Simulation summary

r2SCAN molecular dynamics gives the recoil ejection of F from the surface of non-crystalline HfO2 bearing 6.7 OH nm⁻², then with F in place of OH at 3.3 nm⁻² (T = 0 K, cell area A = 1.19 nm², outward recoil ⊥ surface, F bound to 2 substrate Hf atoms, height −1.93 Å relative to the topmost atom) (remark: not checked against measurements; a learned potential made the glass) a residual outward Ek of escaped F (est., E_recoil = 10.98 eV) of 1.68 eV.
r2SCAN molecular dynamics gives the recoil ejection of F from the surface of initially bare MgO(100) surface with O replaced by 2 F (0.7 per nm²) (primary knock-on atom F in the topmost position, 2 F–Mg bonds to the slab, directed along the normal toward vacuum, 1.41 nm² cell, 0 K) (remark: not checked against measurements) a residual outward Ek of escaped F (est., E_recoil = 7.581 eV) of 0.44 eV and a residual outward Ek of escaped F (est., E_recoil = 9.98 eV) of 2.78 eV.
r2SCAN molecular dynamics predicts that the recoil ejection of F from the surface of rearranged form of fluorinated wurtzite ZnO(10-10), with F (kick along the outward normal to the F atom, which has 3 F-Zn bonds to the surface and lies 1.93 Å below the highest atom, 1.34 nm² cell at 0 K) (remark: not checked against measurements) has a residual outward Ek of escaped F (est., E_recoil = 7.238 eV) of 0.32 eV and a residual outward Ek of escaped F (est., E_recoil = 9.054 eV) of 2.28 eV.